Simulation summary

compound & symmetry & case & theory & density of states within about 0.4 eV of the Fermi level [states/eV per atom] \\
\hline
Ti4C2SbP & P-6m2 & neutral Sb-on-P antisite, 32-atom cell & AM05 & 0.519 \\